First-principles data

When an aluminum-for-tin substitution (Al_{Sn}) (site 1 of 2) in HfSn2Pt2S10 (P3m1) (substitution level 1/6) is calculated with PET-MAD-S 1.6 (machine-learned potential) (remark: doubtful: it includes the strain energy of another functional's geometry), the energy of substitution is -0.90 eV.
When a titanium-for-vanadium substitution (Ti_{V}) in VTa4NbC6 (P3m1) (substitution level 1/4) is calculated with AM05 (remark: doubtful: it includes the strain energy of another functional's geometry), the energy of substitution is -1.14 eV.
We ran HSE06 hybrid DFT on a lead-for-titanium substitution (Pb_{Ti}) in rhombohedral BaTiO3 (substitution level 1/7) (remark: doubtful: it includes the strain energy of another functional's geometry) and found that its energy of substitution is 7.91 eV.
When an aluminum-for-tin substitution (Al_{Sn}) in TaSn2 (I4/mcm) (substitution level 1/16) is calculated with DFT (PBEsol), the energy of substitution is 0.43 eV.
We ran r²SCAN+D3(BJ)-ATM on a cadmium-for-gold substitution (Cd_{Au}) in Au2Sn3 (R-3c) (substitution level 1/12) and found that its energy of substitution is 0.78 eV.
We ran r²SCAN+rVV10 on an iridium-for-indium substitution (Ir_{In}) in chalcopyrite AgInS2 (substitution level 1/8) (remark: doubtful: it includes the strain energy of another functional's geometry) and found that its energy of substitution is 3.38 eV.
We ran r2SCAN meta-GGA on a lead-for-gallium substitution (Pb_{Ga}) (site 3 of 7) in Ga7P2As4Sb (R3m) (substitution level 1/21) and found that its energy of substitution is 2.08 eV.
We ran DFT (PBEsol) on Mg substituting for Bi in LuBi2O4At (P4/mmm) (1 in 8) and found that its energy of substitution is -1.44 eV.
We ran PET-OMAD-S+D3(BJ) (machine-learned potential) on Mg substituting for In in InGa2As3 (C2221) (1 in 4) and found that its energy of substitution is -0.10 eV.
We ran BEEF-vdW on Ga substituting for Zn (4-fold site) in Ba2Zn3In2 (C2/m) (1 in 12) (remark: doubtful: it includes the strain energy of another functional's geometry) and found that its energy of substitution is -0.37 eV.
We ran PET-OMAD-S (machine-learned potential) on a tantalum-for-scandium substitution (Ta_{Sc}) in Mg2ScZn (I4/mmm) (substitution level 1/10) and found that its energy of substitution is 1.68 eV.
We ran PET-OMat-S (machine-learned potential) on a zirconium-for-tantalum substitution (Zr_{Ta}) in TiTaV2Ge2 (P4mm) (substitution level 1/4) and found that its energy of substitution is -0.74 eV.
When a thallium-for-cadmium substitution (Tl_{Cd}) in Cd2HgO3 (R-3m) (substitution level 1/8) is calculated with N12, the energy of substitution is 0.85 eV.
We ran r2SCAN meta-GGA on a copper-for-cadmium substitution (Cu_{Cd}) (site 2 of 3) in Cd2HgS3 (P1) (substitution level 1/12) and found that its energy of substitution is 1.67 eV.
When Se substituting for Te in Zr6AlTe2 (P31m) (1 in 6) is calculated with MACE-MPA-0 (machine-learned potential), the energy of substitution is -0.44 eV.
We ran AM05 on Zn substituting for Al (site 1 of 2) in TiPd4Al3 (R-3m) (1 in 12) (remark: doubtful: it includes the strain energy of another functional's geometry) and found that its energy of substitution is 0.59 eV.
When an arsenic-for-germanium substitution (As_{Ge}) in TiRuGe (Pnma) (substitution level 1/8) is calculated with DFT (PBEsol), the energy of substitution is -0.46 eV.
We ran r2SCAN meta-GGA on a lead-for-indium substitution (Pb_{In}) (site 1 of 2) in ScInAlN3 (P3m1) (substitution level 1/6) and found that its energy of substitution is 2.34 eV.
We ran revTPSS on a sulfur-for-oxygen substitution (S_{O}) (next to 2 Si) in Bi2Si3O9 (P6_3/m) (substitution level 1/18) (remark: doubtful: it includes the strain energy of another functional's geometry) and found that its energy of substitution is 3.84 eV.
When a zinc-for-aluminum substitution (Zn_{Al}) (site 5 of 5) in ordered AlP0.8Sb0.2 (Cm) (substitution level 1/25) is calculated with r2SCAN meta-GGA, the energy of substitution is 0.66 eV.
We ran SevenNet-0 (machine-learned potential) on Cu substituting for Fe in WFeCo2 (P4/mmm) (1 in 8) and found that its energy of substitution is 1.27 eV.
When a selenium-for-oxygen substitution (Se_{O}) (site 1 of 3) in HfAsO4F (C2/m) (substitution level 1/16) is calculated with DFT (PBEsol), the energy of substitution is 3.28 eV.
When a palladium-for-silver substitution (Pd_{Ag}) in Sr6AgCu (P-31c) (substitution level 1/4) is calculated with SOGGA (remark: doubtful: it includes the strain energy of another functional's geometry), the energy of substitution is -0.85 eV.
When Mg substituting for Mo (15-fold site) in Mo5Si3 (C2/c) (1 in 20) is calculated with rev-vdW-DF2 (remark: doubtful: it includes the strain energy of another functional's geometry), the energy of substitution is 1.33 eV.